DFT-r2SCAN gives an O atom (bonded to 2 Ga and 1 Zn at 1.80 to 2.01 Å) in amorphous InGaZnO4 with a low mass density of 4.75 g cm⁻³ (quenched sample no. 4, free of defects) (remark: such values missed their lab check; a learned potential made the glass) a nuclear quadrupole coupling constant C_Q of ¹⁷O of 3.90 MHz and an asymmetry η_Q of the quadrupole coupling tensor of 0.81.
DFT-HSE06 gives W on the Hf site (W_Hf) in monoclinic HfO2 (total magnetic moment 2 μB for q = -2 and 1 μB for q = -3, metastable configuration at q = -2) (remark: one charge is never the lowest (negative U); the same atoms are lower as another defect; such energies were too low in their lab check) a vertical photoionisation energy for electron release from charge state -3 of 1.78 eV.
DFT-HSE06 gives a Zn vacancy with added H near the interface of amorphous HfO2 on amorphous InGaZn4O7 (2.2 Å into the amorphous InGaZn4O7 from interface 1) (remark: one site in one model; a metastable level; the passivant doesn't stay bonded at the defect; the defect moves or rebonds away from this site; includes a wider rearrangement of the stack; its depth differs with its charge; this method missed its lab check) a (+1/-1) charge transition level above the VBM of amorphous InGaZn4O7 of 1.26 eV.
rev-vdW-DF2//r2SCAN+rVV10 predicts that AlMe2Cl adsorbed on hydroxylated α-Al2O3(1-102), with 4.1 terminal OH and 4.1 bridging OH per nm² (not dissociated, surface concentration 0.82E14 cm-2) (remark: not checked against measurements) has an adsorption energy relative to ½ [AlMe2Cl]2 of -1.44 eV.
r2SCAN on r2SCAN+rVV10 geometries gives intact adsorbed SiMe3(NMe2) on pristine p(2×2)-reconstructed Ge(100) with buckled dimers (surface concentration Γ = 0.78 nm⁻²) an E_vac(with adsorbate) − E_vac(without adsorbate) of -1.10 eV.
unimolecular rate theory on ωB97M(2)//PBE0-D3(BJ) predicts that gaseous Al(CH3)BrCl (10 Pa partial pressure, N2 buffer gas at 100 Pa) (remark: the same calculation in ωB97M-V missed its lab check on main-group rates) has a log10(k_max / s⁻¹) for total one-step unimolecular decomposition at 100 °C, with k_max an upper bound of -31.2, a log10(k_max / s⁻¹) for total one-step unimolecular decomposition at 200 °C, with k_max an upper bound of -20.9, a log10(k_max / s⁻¹) for total one-step unimolecular decomposition at 300 °C, with k_max an upper bound of -14.4, a log10(k_max / s⁻¹) for total one-step unimolecular decomposition at 400 °C, with k_max an upper bound of -9.9 and a T(k_tot,upper = 0.01 s⁻¹) for one-step unimolecular decomposition of 735 °C.
DFT-HSE06 predicts that ZrRuSi (space group P-62m) (r2SCAN structure) has a Sharvin conductance per unit area through the (0001) plane of 0.799 ×10¹⁵ S/m², a Sharvin conductance per unit area through the (10-10) plane of 0.202 ×10¹⁵ S/m², a Sharvin conductance per unit area through the (11-20) plane of 0.200 ×10¹⁵ S/m² and a Sharvin conductance per unit area through the (10-11) plane of 0.700 ×10¹⁵ S/m².
rev-vdW-DF2 predicts that Co_3 on clean Si(100)-p(2×2) with buckled dimers (putative global minimum, unreacted with the surface) (remark: the same calculation in r2SCAN+rVV10 missed its lab check; an atom lies within the surface; rests on an intact structure that is metastable against reacting with the surface) has an energy released per atom when isolated adatoms aggregate into the cluster (positive if exothermic) of -0.05 eV, a reaction energy for cluster(N) → cluster(N−1) + isolated adatom, all adsorbed of -0.01 eV, an energy per metal atom referenced to the bulk phase of the metal of 0.89 eV and an average energy per atom needed to remove all atoms of the cluster from the surface to vacuum as free atoms of 4.28 eV.
r2SCAN-D4//PBE0-D3(BJ) predicts that the gas-phase reaction Hf(OMe)4(NMe3) → Hf(OMe)4 + NMe3 (remark: not checked against measurements) has a bond dissociation energy at 298 K (as an enthalpy) of 72.8 kJ/mol.
optB88-vdW//rev-vdW-DF2 gives Ti(CH3NCH2)(N(CH3)2)3 adsorbed on Al-terminated Al3Ti(110) (remark: the same calculation in rev-vdW-DF2 missed its lab check) a formation energy ΔE_f with respect to solid titanium and gaseous CH4, NH3 and H2 of 4.08 eV.
transition-state theory on optB88-vdW//r2SCAN+rVV10 (no better than guessing on published processes) gives the initial uptake of tricarbonyl(trimethylenemethane)ruthenium after the inhibitor butanal (100 Pa; a full layer wherever it stays) on clean Ru(0001) versus hydroxylated monoclinic ZrO2(-111) with bridging OH at 4.5 per nm² (under 10 Pa of precursor) (remark: r2SCAN+rVV10 missed its lab check on sticking probabilities; first steps on ideal surfaces, not a film's selectivity; the limits are for a further step that takes 1 s or no time; this approach missed its lab check on selectivity; uptake on Ru(0001) may be too high; uptake on ZrO2 is rough) a minimum log10 ratio of the uptake rate on Ru(0001) to that on ZrO2 at 150 °C of -3.5, a minimum log10 ratio of the uptake rate on Ru(0001) to that on ZrO2 at 250 °C of -2.9, a minimum log10 ratio of the uptake rate on Ru(0001) to that on ZrO2 at 350 °C of -2.4, an upper limit of the common logarithm of the uptake rate on Ru(0001) divided by that on ZrO2, 150 °C of 0.6, an upper limit of the common logarithm of the uptake rate on Ru(0001) divided by that on ZrO2, 250 °C of 2.8 and an upper limit of the common logarithm of the uptake rate on Ru(0001) divided by that on ZrO2, 350 °C of 2.6.
transition-state theory on r2SCAN+rVV10 predicts that MoO2Cl2 adsorbed on a full inhibitor layer of (dimethylamino)trimethylsilane (bound by SiMe3(NMe2) + H* → SiC3H9* + C2H7N; 3.0 per nm²), less one molecule per cell, on hydroxylated monoclinic ZrO2(-111), with 4.5 bridging OH per nm² (1.33 nm² cell, gas at 10 Pa) (remark: not checked against measurements; with estimated vibrations) has a log10 θ_mol,eq (fractional, non-reactive) at 400 °C of -0.6.
rev-vdW-DF2 gives S-site N2 substitutional in a freestanding trigonal-prismatic (2H) WS2 monolayer (remark: the same atoms are lower as another defect; a lower bound, as the guest's own compounds aren't counted; not checked against measurements) an energy of formation when neutral, tungsten-rich, taking nitrogen from N2 gas of 2.17 eV and an energy of formation when neutral, sulfur-rich, taking nitrogen from N2 gas of 3.41 eV.
transition-state theory on optB88-vdW//r2SCAN+rVV10 predicts that (cyclopentadienyl)trimethoxohafnium adsorbed on a full inhibitor layer of bis(dimethylamino)dimethylsilane (bound by SiMe2(NMe2)2 + H* → SiC4H12N* + C2H7N; 2.1 per nm²) on a-SiO2 with an OH site density of 4.1 sites/nm² (surface cell area 1.45 nm², p = 10 Pa) (remark: not checked against measurements; one patch of a glass that a learned potential made; the slab has a lower form; with estimated vibrations) has a log10 θ_mol,eq (fractional, non-reactive) at 250 °C of -5.3.
vdW-DF2 predicts that AlMe2Cl adsorbed on bare Au(111) (coverage 0.86 per nm², intact) (remark: the same calculation in r2SCAN+rVV10 missed its lab check; the real surface's reconstruction is left out; counts from the monomer, though the vapour can be largely dimers) has an E_ads (negative for stable adsorption) of -0.58 eV.
DFT-HSE06 gives the H2O/2OH defect from one additional water molecule in amorphous In-Ga-Zn-O (cation composition 2:1:3) (mean over sites beside voids, Fermi level at the conduction band minimum, against water vapour) (remark: a learned potential made the glass; not checked against measurements, and a related check on crystals missed; without dispersion) a formation energy (charge 0, as two hydroxyls) of -0.96 eV and a formation energy (charge 0, as a whole molecule) of -0.17 eV.
r2SCAN-D4//PBE0-D3(BJ) predicts that the gas-phase reaction SiF4(thf) → SiF4 + THF (thf: tetrahydrofuran) (remark: not checked against measurements) has a bond dissociation energy at 298 K (as an enthalpy) of 24.4 kJ/mol.
HSE06 + Boltzmann transport with a constant mean free path predicts that Ba2Mg17 (space group R-3m, no. 166) (DFT-r2SCAN optimised crystal structure) (remark: the same calculation in r2SCAN missed its lab check) has a Hall carrier concentration n_H at 295 K (from the magnitude of the mean R_H) of 1.25 ×10²² cm⁻³ and a Hall mobility per nm of mean free path at 295 K of 2.30 cm² V⁻¹ s⁻¹.
DFT-HSE06 gives Rh on the Si site (Rh_Si) in beta-Si3N4 (lowest-energy configuration for each charge state) (remark: the supercell may bias an open shell's anisotropy; a doubtful electronic state; it may have changed its form; not checked against measurements) a Fermi level above E_V at which the stable charge state changes between 0 and -1, with -2% biaxial strain in the (001) plane of 2.310 eV.
LAK gives TlMo6Se8 (space group R-3) (r2SCAN structure) a Sharvin conductance per unit area through the (0001) plane of 0.159 ×10¹⁵ S/m², a Sharvin conductance per unit area through the (10-10) plane of 0.144 ×10¹⁵ S/m², a Sharvin conductance per unit area through the (11-20) plane of 0.143 ×10¹⁵ S/m² and a Sharvin conductance per unit area through the (10-11) plane of 0.145 ×10¹⁵ S/m².
r2SCAN-D4//ωB97X-D3(BJ) predicts that the gas-phase ion-pair formation e⁻ + Mo(acac)2 → Mo(acac)⁺ + acac⁻ + e⁻ (acac: acetylacetonato) (remark: not checked against measurements) has a thermodynamic threshold energy at 0 K of 8.07 eV.
ωB97X-D3(BJ) predicts that gaseous ZrCp(OH)3 (name: (cyclopentadienyl)trihydroxozirconium) has a zero-point energy of 3.319 eV.
harmonic transition-state theory on rev-vdW-DF2 gives the reaction AlH(N(CH3)3)* → AlH* + N(CH3)3* on W(110) (remark: this method missed its lab check on barriers) a log10 k_fwd (s⁻¹) at 200 °C of 2.0, a log10 k_fwd (s⁻¹) at 300 °C of 3.9, a log10 k_fwd (s⁻¹) at 400 °C of 5.3 and a log10 of the backward rate constant in site⁻¹ s⁻¹ at 300 °C and unit coverages of 7.7.
r2SCAN+rVV10+SOC predicts that Te substituting for W in free-standing monolayer 2H-WTe2 (remark: such values missed their lab check) has a (-1/-2) charge transition level above the VBM of 1.10 eV, a (-1/-2) charge transition level below the CBM of -0.25 eV and a Fermi-level position of the -1/-2 charge-state transition, with the vacuum level as zero of -3.49 eV.
PBEsol on rescaled r2SCAN geometries predicts that F trapped at a vacancy in Ru (space group P63/mmc) (F next to 3 Ru, including the vacancy's formation, F taken from F2 gas) (remark: not checked against measurements) has a solution energy without ZPE correction of 2.10 eV and a solution energy including r2SCAN zero-point energy of 2.12 eV.
ωB97M-V//r2SCAN+rVV10 gives the ligand transfer F* + BCl3 → Cl* + BFCl2, which hands Cl to a top Zn atom (originally bonded to 5 F) on (110) ZnF2 (lateral cell area of 1.65 nm²) (remark: not checked against measurements) an initial-state adsorption energy E_ads (negative values indicate binding) of -1.29 eV and an overall reaction energy, separated reactants to separated products of -0.91 eV.
CCSD(T)//ωB97X-D3(BJ) predicts that the gas-phase dissociative ionization e⁻ + AlH(NMe2) → AlH + NMe2⁺ + 2 e⁻ (remark: not checked against measurements; a ground state's spin is unsure; the ion is taken intact, though it has a lower isomer) has a thermodynamic threshold energy at 0 K of 11.45 eV.
HSE06 ΔSCF on r2SCAN geometries gives the vacancy–H complex (Va_Zr–H_i) in HfZrO4 (space group Pc, no. 7) (polar orthorhombic phase, Hf and Zr in alternate (001) planes, charge -1, atom: O with 1 O at 1.49 Å, 1 Zr at 2.14 Å and 2 Hf at 2.22 to 2.80 Å, 2.1 Å from the defect) (remark: such values missed their lab check) an O 1s core-level shift relative to the same site in the perfect crystal of 2.01 eV and a ΔE_B(O 1s) relative to the perfect-crystal O site average of 1.78 eV.
a mean-field microkinetic model on rev-vdW-DF2 (worse than guessing on published processes) gives Mo growth on Mo(111) by thermal ALD, half-cycle A: MoCl4, half-cycle B: N2H4 (doses: 10 Pa for 2 s then 100 Pa for 10 s, with 5 s purges) (remark: this model missed its lab check; saturation is unsure, as dense layers rebuild the surface; the precursor may go on decomposing, so the real window may end far lower; the film may be impure) a lowest deposition temperature within the ALD window, scanned from 50 to 400 °C of 300 °C and a highest temperature of the ALD window, scanned from 50 to 400 °C of 400 °C.
LAK on r2SCAN geometries gives InGaZnO4 (R3m) doped with zirconium to 4.9×10²⁰ atoms/cm³ (4% of the gallium sites) (crystalline, separate Ga and Zn layers, periodic dopants (q = 0), undoped r2SCAN cell, w/o SOC) (remark: not checked against measurements) a calculated undoped host band gap of 1.980 eV.
optB88-vdW//rev-vdW-DF2 predicts that the reaction SiI2OC(CH3)(CHC(CH3)(O))* → acac* + SiI2* on Si-terminated CoSi2(111) (acac: acetylacetonate) (remark: not checked against measurements) has an energy of reaction with all species adsorbed separately of 0.41 eV.
r2SCAN+SOC predicts that Zr3Cu4Si2 (space group P-62m) (r2SCAN structure) has a resistivity–mean free path product for transport along a, constant-λ approximation of 32.1 ×10⁻¹⁶ Ω m², a ρ₀λ product along c (constant mean free path approximation) of 29.6 ×10⁻¹⁶ Ω m² and a resistivity scaling figure of merit ρλ (constant-λ approximation, from orientation-averaged σ) of 31.2 ×10⁻¹⁶ Ω m².